orthorhombic Al<sub>2</sub>CoCu<sub>2</sub> (Fmmm)
functional: r2SCAN
magnetic moment: 0.13 μB per atom

orthorhombic PrGeSi (Imma)
functional: HSE06
remark: doubtful: the cells may differ in a second way, such as a distortion that only some of them made, so their differences needn't come from the stated change
magnetic moment: 0.67 μB per atom

rhombohedral Sr<sub>4</sub>IrO<sub>6</sub> (R-3c)
functional: BLYP
magnetic moment: 0.09 μB per atom

(010) orthorhombic CoPt<sub>5</sub> surface (Cmmm), 11.6 Å thick
functional: HSE06
magnetic moment: 0.58 μB per atom

(100) tetragonal RuNi<sub>8</sub> surface (I4/mmm), 11.2 Å thick
functional: PBEsol
magnetic moment: 0.59 μB per atom

MoFe3Co (P1)
functional: r2SCAN
remark: doubtful
magnetic moment: 1.79 μB per atom

orthorhombic Zr<sub>2</sub>CrN<sub>3</sub> (Immm)
functional: HSE06
magnetic moment: 0.45 μB per atom

SrAuBi<sub>2</sub>, film with its surfaces parallel to the (100) planes, thickness ≈ 7 Å, indices referred to the ordered cell, Eu substituted for the outermost Sr
functional: BEEF-vdW
magnetic moment: 1.16 μB per atom

Ni2P2O7 (C2/m), (110) surface, 14.9 Å film
functional: BEEF-vdW
remark: not the ground state
magnetic moment: 0.36 μB per atom

(001) orthorhombic Gd<sub>2</sub>ZrO<sub>5</sub> surface (Cmcm), 10.9 Å thick
functional: r2SCAN
magnetic moment: 1.75 μB per atom

CoNiCu3, (11-20) film, about 7 Å thick
functional: PBEsol
magnetic moment: 0.38 μB per atom

tetragonal MnCoCdSi (P4mm)
functional: PBEsol
magnetic moment: 0.62 μB per atom

VFe2Pt3, (110) film, about 8 Å thick ({110} on the underlying tetragonal axes), with Mn for the outermost Fe
functional: PBEsol
remark: doubtful
magnetic moment: 1.10 μB per atom

Fe3Co2 (I4/mmm)
functional: LDA
magnetic moment: 2.22 μB per atom

(110) cubic Mn<sub>2</sub>FeGe surface (F-43m), 6.0 Å thick
functional: PBEsol
remark: doubtful
magnetic moment: 0.95 μB per atom

(110) tetragonal Fe<sub>5</sub>Al<sub>4</sub>Si surface (P4/mmm), 6.0 Å thick
functional: PBEsol
magnetic moment: 0.67 μB per atom

rhombohedral Rh<sub>3</sub>Co<sub>4</sub> (R3m)
functional: r2SCAN
magnetic moment: 1.41 μB per atom

(010) monoclinic SrVO<sub>3</sub> surface (P2<sub>1</sub>/m), 5.9 Å thick
functional: HSE06
magnetic moment: 0.20 μB per atom

Sc4Mn4PbSi3 (I4mm)
functional: r2SCAN
magnetic moment: 1.21 μB per atom

hexagonal Mn<sub>2</sub>Ge (P6<sub>3</sub>/mmc)
functional: PBEsol
magnetic moment: 1.35 μB per atom

tetragonal Mg<sub>4</sub>CuO<sub>5</sub> (I4/mmm)
functional: LDA
remark: doubtful: the run may have ended in a false, metastable or unconverged electronic or spin state
magnetic moment: 0.00 μB per atom

TiVFeCo (F-43m)
functional: r2SCAN
magnetic moment: 0.44 μB per atom

(11-20) hexagonal NdCuSi surface (P6<sub>3</sub>/mmc), 4.1 Å thick
functional: PBEsol
magnetic moment: 1.06 μB per atom

(110) monoclinic MnGa<sub>2</sub>O<sub>4</sub> surface (C2/m), 8.6 Å thick
functional: HSE06
remark: not the ground state
magnetic moment: 0.71 μB per atom